First-principles data

1. RbTlS5 (space group #8), substitutional Cl impurity at the S site (site 3 of 3), 1/20 substitution: HSE06 cell parameter a 11.35 angstrom, lattice constant b 9.099 angstrom, cell parameter along the c axis 4.622 angstrom, lattice volume change on a per-atom basis 2.817 %
2. CdSnSeTe (space group #160): rev-vdW-DF2 cell parameter a 4.377 angstrom, cell parameter along the c axis 24.28 angstrom